Crystal; Symmetry; System; Method; Remark; Result
the gas-phase ligand exchange RuF5 + Al(CH3)2Cl → RuClF4 + Al(CH3)2F; -; -; ωB97X-D3(BJ); -; "Ru–F interatomic distance for the bond that reacts in the first reactant 1.83 Å; BO_Mayer(Ru–F) of the reacting bond in reactant 1 0.89; Ru partial charge in the first reactant (Hirshfeld scheme) 1.02 e; second reactant's reacting Al–Cl bond length 2.11 Å; MBO of the reacting Al–Cl bond in reactant 2 1.14; q(Al) (Hirshfeld, second reactant) 0.58 e"
α-quartz SiO2; -; (v_O–Mg_Si) defect complex, M_tot = 1 μ_B at q = -1, M_tot = 0 μ_B at q = -2, metastable state at q = -2; HISS; -; "configuration-coordinate difference ΔQ between the q = -1 and q = -2 equilibrium geometries 3.06 amu^½ Å; largest atom displacement on changing charge state, -1/-2 0.36 Å"
F-43m 3C-SiC with V impurities filling 3.12% of the C sites (N_V = 1.5×10²¹ cm⁻³); -; neutral dopant in a 3m configuration, repeated periodically, cell clamped at the dopant-free r2SCAN lattice, SO coupling ignored; LAK on r2SCAN geometries; "not checked against measurements; one dopant per cell can't show mixed charge states"; number of free charge carriers in the host bands per impurity atom 0.00
SiHMe3 adsorbed on hydroxylated wurtzite ZnO(0001), with 5.6 bridging OH per nm²; -; coverage 0.92 per nm², intact; r2SCAN+rVV10; "the slab has an unscreened polarization field; at best metastable, as a reacted form is lower in r2SCAN+rVV10"; "net Bader charge of the adsorbate -0.01 e; adsorption-induced vacuum level shift -0.11 eV"
the reaction Rh(acac)3* + O* → Rh(CH3C(O)CHC(CH2)O)(acac)2* + OH* on Rh(211) precovered with 5.6 O per nm²; -; 1.78 nm² cell, acac: acetylacetonate; RPBE//rev-vdW-DF2; the layer rearranges into a higher form than its reference, and a lower one may exist; transition-state energy relative to the separately adsorbed reactants 1.73 eV
anatase (TiO2); -; N_O center, M_tot = 2 μ_B at q = +3, M_tot = 1 μ_B at q = +2, metastable state at q = +2; HISS; "one charge is never the lowest (negative U); such barriers missed their lab check, and real ones can be far lower"; activation barrier for capture of an electron at charge +3, Marcus model 0.01 eV
free-standing Hf0.5Zr0.5O2 slab (parent phase: polar orthorhombic Pca21, orientation: (010), cation layers: 6); -; polar axis: c, cation order: alternating Hf/Zr planes, cell: 1×2, adsorbates: none; r2SCAN+rVV10; "not checked against measurements; it may have no barrier to the lower form; only metastable"; "mean nearest-neighbor cation–anion distance in cation layer 1 from the face with higher E_vac 2.056 Å; mean nearest-neighbor cation–anion distance in cation layer 2 from the face with higher E_vac 2.135 Å; mean nearest-neighbor cation–anion distance in cation layer 3 from the face with higher E_vac 2.152 Å; mean nearest-neighbor cation–anion distance in cation layer 4 from the face with higher E_vac 2.141 Å; mean nearest-neighbor cation–anion distance in cation layer 5 from the face with higher E_vac 2.134 Å; mean nearest-neighbor cation–anion distance in cation layer 6 from the face with higher E_vac 2.080 Å"
gas-phase ligand exchange MoO2(acac)2 + SiH2I2 → MoO2(acac)I + SiH2IOC(CH3)(CHC(CH3)(O)); -; acac: acetylacetonate; ωB97X-D3(BJ); -; "Mo–I internuclear separation for the new bond in the first-listed product 2.65 Å; Mayer bond order of the new Mo-I bond in the first product 1.09; Hirshfeld atomic charge of molybdenum in product 1 0.87 e; interatomic distance R(Si-O) of the newly created bond in the second product 1.72 Å; Mayer bond order (MBO) of the newly formed Si–O bond in the second product 1.44; Hirshfeld charge at the Si center of the second product 0.33 e"
Si0.5Ge0.5(100) with OH at each dimer's Si site and H at its Ge site, arranged on alternate sides of the dimer row; -; band of the antisymmetric C-H stretch of CH3 bonded to Si (6 modes per cell) at the reacting site after the step O-H* + SiMe3(NMe2) → O-SiMe3* + HNMe2, 1.2 nm² per periodic cell; PBEsol; "not checked against measurements; one random arrangement of the alloy; the product may have lower forms; rough, from few k-points"; infrared intensity per cell, sum of the two in-plane polarizations 30 km/mol
molybdenite (MoS2); P63/mmc, No. 194; H_i center, μ_tot(q = +1) = 0 μB, μ_tot(q = 0) = 1 μB; r2SCAN; "one vibration describes it poorly; such values missed their lab check"; "Huang–Rhys S of the final charge state +1 after a vertical transition at the geometry of charge state 0 9.1; effective mode energy in charge state +1, one-dimensional +1/0 configuration coordinate 64 meV; effective mode energy in charge state 0, one-dimensional +1/0 configuration coordinate 62 meV"
amorphous form of Ga2O3; -; "O atom (bonded to 3 Ga; 3.60 Å from the defect) at interstitial H (charge +1; as a hydroxyl; nearest metals Ga at 2.4 Å, Ga at 2.5 Å, Ga at 2.8 Å, Ga at 3.0 Å and Ga at 3.1 Å)"; r2SCAN; "not checked against measurements; a learned potential made the glass; includes a lasting rearrangement of the glass; without the cell's charged background, about 0.2 eV higher per unit of positive charge; with the core hole its sign may differ"; "O 1s binding energy shift in the initial-state approximation, relative to the O mean in the pristine film -0.11 eV; initial-state contribution to the O 1s binding energy shift, referenced to the same atom with no defect present 0.17 eV"
silicon dangling bond with O_2Ge back-bonds near the interface of a SiO2 layer on Ge(001); -; 1.1 Å deep in a-SiO2, measured from interface 2; HSE06; one site in one model; "total spin moment in charge state +1 0.00 μB; shortest bond length of the Si atom, to O, charge state +1 1.586 Å; IAO charge of the Si atom, charge state +1 1.46 e"
the reaction Ir(hfac)(CO)2* → Ir(hfac)(CO)* + CO* on Ir(211) precovered with 5.5 H per nm²; -; 1.82 nm² cell, hfac: hexafluoroacetylacetonate; harmonic transition-state theory on r2SCAN+rVV10//rev-vdW-DF2; "the same calculation in rev-vdW-DF2 missed its lab check on clean surfaces' barriers; may be too fast, as any rise to the separated fragments isn't counted"; "base-10 logarithm of the forward reaction rate constant in s⁻¹ at 200 °C 12.4; base-10 logarithm of the forward reaction rate constant in s⁻¹ at 300 °C 12.5; base-10 logarithm of the forward reaction rate constant in s⁻¹ at 400 °C 12.5; log10 of the reactive sticking coefficient at 300 °C, neglecting site blocking by the layer 0.0"
(001) facet of monoclinic-phase HfO2, fluorinated to 7.6 bridging F per nm²; -; "surface O atom (bonded to 2 Hf, and to Mo of the adsorbate; 0.1 Å above the adsorbate-free surface's top heavy atom) beside reacted MoF6 (split into F5Mo (on Hf and O) and F (on Hf)), adsorbed at a surface density of 0.95 × 10¹⁴ per cm²"; HSE06 ΔSCF on r2SCAN+rVV10 geometries; "its lab check passed, but had no case like this; one of several forms of this termination; the surface is metastable, as it has a lower form; other products may be lower"; "E_B(O 1s) (adsorbate-free surface E_vac = 0, calibrated to one experimental line) 538.06 eV; ΔBE(O 1s) vs. the substrate peak 1.58 eV"
In2O3 (Ia-3) with Se on 6.25% of the In sites (1.9×10²¹ cm⁻³); -; periodic array of neutral dopants, site beside 6 O, at the undoped r2SCAN lattice, site symmetry 1, no spin-orbit coupling; LAK on r2SCAN geometries; "the same calculation in HSE06 missed its lab check; another form is close in energy, and other methods may prefer it"; "theoretical change in E_g on adding as many electrons to the undoped host in jellium -0.014 eV; shift of the absorption edge to higher energy in the dopant-free host with the same number of extra electrons in jellium 1.671 eV; electron optical effective mass (undoped host, same electron concentration, jellium background) 0.462 m0; intraband plasma frequency of the pure host at equal electron doping with a homogeneous neutralizing background 2.39 eV"
breakdown of Hf(HF)NF2 already adsorbed on Hf/N-terminated HfN(100) into HfNF2* and HF*; -; -; harmonic transition-state theory on optB88-vdW//rev-vdW-DF2; "the same calculation in rev-vdW-DF2 missed its lab check on barriers; a reactant or product has no intact minimum"; "base-10 logarithm of the forward reaction rate constant in s⁻¹ at 200 °C 7.1; base-10 logarithm of the forward reaction rate constant in s⁻¹ at 300 °C 8.2; base-10 logarithm of the forward reaction rate constant in s⁻¹ at 400 °C 8.9"
pristine Ta(110); -; "F atom (bonded to C; one of 6 alike) of intact adsorbed hexafluoroacetylacetone (enol), adsorbed at a surface density of 0.81 × 10¹⁴ per cm²"; RPBE ΔSCF on r2SCAN+rVV10 geometries; not checked against measurements; core-level F 1s binding-energy shift (relative to F bonded to C in gaseous Hhfac, a mean over 6 such atoms, after adding the adsorbate-free surface's work function) -1.95 eV
the gas-phase reaction MoO2Br2 + SiF(OSiH3)3 → MoO(OSi(OSiH3)3)Br2F; -; "second reactant: a molecular model of a fluoride; surface modeled: silica"; ωB97X-D3(BJ); -; "Si···F separation in the product after cleavage of this bond 4.85 Å; Mayer bond order of the new Si-O bond in the product 0.94"
corundum (Al2O3); -; Ir_i center, charge +2, spin 1/2, about Ci symmetry, nucleus: Al with 6 O at 1.82 to 2.08 Å, 2.87 Å from the atom with the most spin, mean of 2 alike; HSE06; the isotropic part lacks core polarization; "smallest-magnitude principal component of A(²⁷Al) -1.78 MHz; intermediate-magnitude principal value of the ²⁷Al hyperfine tensor -3.37 MHz; principal ²⁷Al hyperfine coupling of largest magnitude -3.62 MHz"
reaction SiH3CH3* → CH3* + SiH3* on Si-terminated Mo3Si(110) precovered with 3.7 PF3 per nm²; -; slab cell with a surface area of 1.35 nm²; RPBE//rev-vdW-DF2; "the layer rearranges into a higher form than its reference, and a lower one may exist; the reactant is unbound in this method, so this means little"; activation barrier relative to the adsorbed reactant 1.35 eV
N2 adsorbed on Ru(0001) precovered with 2.9 tmm per nm²; -; 1.02 nm² cell, tmm: trimethylenemethane; optB88-vdW//rev-vdW-DF2; the same calculation in rev-vdW-DF2 missed its lab check on clean surfaces; "binding energy to the surface (negative if bound) -0.39 eV; ΔE_ads relative to the clean surface (positive = weaker adsorption) 0.34 eV"
antipolar orthorhombic (Pbca) HfO2 with Sr on 6.25% of the cation sites and W on 6.25% of the cation sites; -; stress-free, one quasi-random Hf28Sr2W2O64 cell; r2SCAN; not checked against measurements; energy above the polar orthorhombic phase (Pca2_1) -12.9 meV per formula unit
reactant complex of the gas-phase abstraction WH2Cp2 + CF3 → WHCp2 + CHF3; -; 2S+1 = 2; ωB97M-V//ωB97X-D3(BJ); "not checked against measurements; strong spin-orbit coupling is left out"; ΔH_298 with respect to the isolated reactants -45.4 kJ mol⁻¹
amorphous 10:1:1 indium-gallium-zinc oxide; -; "In atom (bonded to 5 O; 2.55 Å from the defect) (the higher in coupling of 2 such) at interstitial H (charge +1; as a hydroxyl; nearest metals In at 2.5 Å, In at 2.6 Å, In at 2.6 Å, In at 2.7 Å and In at 3.2 Å)"; HSE06 on r2SCAN geometries; "such values missed their lab check, which had only other elements; a learned potential made the glass; the sign means little, as η is near 1"; ¹¹⁵In C_Q -146 MHz
monoclinic ZrO2; P21/c, No. 14; Fe_Zr center, charge -2, spin 2, about C1 symmetry, nucleus: O with 3 Zr at 2.11 to 2.21 Å and 1 Fe at 2.24 Å, 2.24 Å from the atom with the most spin, mean of 2 alike; PBEsol on HSE06 geometries; -; "¹⁷O A_iso -7.80 MHz; ¹⁷O anisotropic HFCC A_aniso (A∥ = A_iso + 2A_aniso) -1.47 MHz; nuclear quadrupole coupling constant of ¹⁷O -0.86 MHz; spin density integrated over the atom's Voronoi cell 0.038 electrons"
hydrogen incorporated at one lattice site of the silicon plane that terminates the (112) surface of tetragonal MoSi2; -; H off-centre in the vacancy, vacancy formation energy included; RPBE on rescaled rev-vdW-DF2 geometries; the same calculation in rev-vdW-DF2 missed its lab check on pure metals; "substitution energy E_sub, H on Si site, μ_H = ½ μ(H2, gas), μ_Si = μ(bulk Si) 0.56 eV; E_segr from a like site at 4.4 Å depth to this site (negative if exothermic) -1.88 eV"
amorphous In-Zn oxide (In:Zn = 1:2); -; "O atom (bonded to 1 In and 3 Zn; 2.71 Å from the defect) at an O vacancy holding two H (charge 0; as two H on metals; the missing O was bonded to 1 In and 3 Zn; nearest metals Zn at 1.9 Å, Zn at 2.0 Å, In at 2.1 Å, Zn at 2.7 Å and Zn at 2.9 Å)"; r2SCAN; "such values missed their lab check; a learned potential made the glass"; "C_Q (e²qQ/h) of ¹⁷O 2.52 MHz; asymmetry parameter of the nuclear quadrupole interaction 0.21"
the reaction NbBr5* → NbBr4* + Br* on Si-terminated NbSi2(10-12) precovered with 9.8 H per nm²; -; 1.53 nm² cell; rev-vdW-DF2; "this method missed its lab check on clean surfaces' barriers; the surface itself rearranges; the layer rearranges into a higher form than its reference, and a lower one may exist; it may split as it lands"; activation barrier relative to the adsorbed reactant 0.12 eV
Si(NH2)3–NHSi(CH3)3 + H2O (aqueous Si–N cleavage assisted by H3PO4, SiCN cluster model); -; microsolvated by 3 extra waters, 1 mol/L etchant, associative route; ωB97M-V/SMD//B3LYP-D4; "this method missed its lab check; no saddle was found, so a constrained structure stands in for it"; Gibbs free energy change from the isolated reactants to transition state 3 (silicon–nitrogen bond scission) at 25 °C -26.8 kJ mol⁻¹
Co(tmeda)Cl2 adsorbed on Co/Si-terminated CoSi2(110); -; tmeda: tetramethylethylenediamine; r2SCAN+rVV10//rev-vdW-DF2; "the same calculation in rev-vdW-DF2 missed its lab check on binding energies; some starts fell apart, so it may be short-lived"; "harmonic free energy of adsorption at 10 Pa and 200 °C -0.27 eV; harmonic free energy of adsorption at 10 Pa and 300 °C 0.06 eV; harmonic free energy of adsorption at 10 Pa and 400 °C 0.38 eV"
TiN(001)/a-SiO2/TiN(001) stack with 1.7 extra O atoms per nm²; -; "Ti atom (bonded to 5 N at 2.06 to 2.15 Å and 1 O at 2.12 Å; bonded to the added O; 2.2 Å into the electrode from the electrode's outer plane) at O on N's site (in the electrode's outer plane) in a stack"; r2SCAN ΔSCF; "atoms' shifts narrowly missed their lab check; one small model of the interface"; defect-induced shift in the Ti 2p binding energy of the same atom 0.04 eV
aluminum (111) (clean starting surface, added chlorine coverage 10.9 nm⁻²); -; recoil ejection of AlCl from the surface, kick along the outward normal to the group fragment of 1 Al and 1 Cl as a whole with ligands that it shared with its neighbours, which has 7 Al-Al and 1 Cl-Al bonds to the surface and whose Al lies 5.66 Å below the highest atom, 0.83 nm² cell at 0 K, one trajectory after a recoil of 3.125 eV; r2SCAN molecular dynamics; -; "kinetic energy of the fragment of 1 Al and 1 Cl along the normal (at 17.06 fs) 2.65 eV; kinetic energy of the fragment of 1 Al and 1 Cl along the normal (at 36.17 fs) 2.06 eV; kinetic energy of the fragment of 1 Al and 1 Cl along the normal (at 57.13 fs) 1.62 eV; kinetic energy of the fragment of 1 Al and 1 Cl along the normal (at 81.34 fs) 1.20 eV; kinetic energy of the fragment of 1 Al and 1 Cl along the normal (at 111.74 fs) 0.78 eV; kinetic energy of the fragment of 1 Al and 1 Cl along the normal (at 145.71 fs) 0.47 eV"